According to r2SCAN+rVV10 with HSE06 band edges, a film of cubic LiI(100) on tetragonal CuInTe2(001), fit 4 has a valence band lineup (LiI measured from CuInTe2) of -0.651 eV and a conduction band lineup (LiI measured from CuInTe2) of 3.48 eV. According to r2SCAN+rVV10 with HSE06 band edges, a film of trigonal SiO2(10-10) on tetragonal ScPO4(110) has a valence band lineup (SiO2 measured from ScPO4) of 0.511 eV and a conduction band lineup (SiO2 measured from ScPO4) of 1.67 eV. According to r2SCAN+rVV10 with HSE06 band edges, a film of orthorhombic AlGaN2(100) [wurtzite (11-20)] on monoclinic HfZrO4(10-2) [ferroelectric hafnia (210)] has a valence band lineup (AlGaN2 measured from HfZrO4) of 1.28 eV and a conduction band lineup (AlGaN2 measured from HfZrO4) of -0.0464 eV. According to r2SCAN+rVV10 with HSE06 band edges, a film of cubic ScN(100) on cubic InAs(100) has a valence band lineup (ScN measured from InAs) of 0.0417 eV and a conduction band lineup (ScN measured from InAs) of 0.674 eV. At the r2SCAN+rVV10 with HSE06 band edges level, a film of cubic NaBr(100) on trigonal BaMg2Sb2(0001) shows a valence band lineup (NaBr measured from BaMg2Sb2) of -3.61 eV and a conduction band lineup (NaBr measured from BaMg2Sb2) of 0.565 eV. At the r2SCAN+rVV10 with HSE06 band edges level, a film of cubic Y2O3(110) on tetragonal CuBS2(101) shows a valence band lineup (Y2O3 measured from CuBS2) of -1.98 eV and a conduction band lineup (Y2O3 measured from CuBS2) of 0.960 eV. At the r2SCAN+rVV10 with HSE06 band edges level, a film of hexagonal BeO(0001)A on tetragonal MgF2(101), fit 4 shows a valence band lineup (BeO measured from MgF2) of 1.78 eV and a conduction band lineup (BeO measured from MgF2) of 1.74 eV. At the r2SCAN+rVV10 with HSE06 band edges level, a film of SiO2(110) [I-42d] on orthorhombic CsS(101), fit 4 shows a valence band lineup (SiO2 measured from CsS) of -3.92 eV and a conduction band lineup (SiO2 measured from CsS) of 1.21 eV. According to r2SCAN+rVV10 with HSE06 band edges, Fm-3m Li2S(110) on Cm AlGa3N4(010) [wurtzite (11-20)] has a valence band lineup (Li2S measured from AlGa3N4) of -0.453 eV and a conduction band lineup (Li2S measured from AlGa3N4) of 0.139 eV. According to r2SCAN+rVV10 with HSE06 band edges, F-43m CdSe(110) on R-3m CuCrO2(1-102), fit 2 has a valence band lineup (CdSe measured from CuCrO2) of 0.0788 eV and a conduction band lineup (CdSe measured from CuCrO2) of -1.79 eV. At the r2SCAN+rVV10 with HSE06 band edges level, a film of cubic CaF2(111) on cubic RbBr(100) shows a valence band lineup (CaF2 measured from RbBr) of -2.67 eV and a conduction band lineup (CaF2 measured from RbBr) of 1.46 eV. According to r2SCAN+rVV10 with HSE06 band edges, a film of tetragonal WO3(001) on tetragonal ZnGa2S4(100) has a valence band lineup (WO3 measured from ZnGa2S4) of -0.897 eV and a conduction band lineup (WO3 measured from ZnGa2S4) of -2.80 eV. According to r2SCAN+rVV10 with HSE06 band edges, 4H SiC(11-20) on Cmc21 Zn2PN3(100) has a valence band lineup (SiC measured from Zn2PN3) of 1.51 eV and a conduction band lineup (SiC measured from Zn2PN3) of 0.437 eV. At the r2SCAN+rVV10 with HSE06 band edges level, a film of monoclinic ZnWO4(010) on orthorhombic PtO2(100) shows a valence band lineup (ZnWO4 measured from PtO2) of -1.16 eV and a conduction band lineup (ZnWO4 measured from PtO2) of 1.07 eV. At the r2SCAN+rVV10 with HSE06 band edges level, Fm-3m NaCl(110) on Pnma YScO3(100) shows a valence band lineup (NaCl measured from YScO3) of -1.44 eV and a conduction band lineup (NaCl measured from YScO3) of -1.05 eV. At the r2SCAN+rVV10 with HSE06 band edges level, a film of tetragonal HfO2(001) on cubic GaAs(100) shows a valence band lineup (HfO2 measured from GaAs) of -4.62 eV and a conduction band lineup (HfO2 measured from GaAs) of 0.381 eV. Measurements on the interface of GaAs with HfO2 find a valence band offset of 2.1 eV (GaAs's edge is the higher). Measurements on the interface of HfO2 with GaAs find a conduction band offset of 1.9 eV (in size).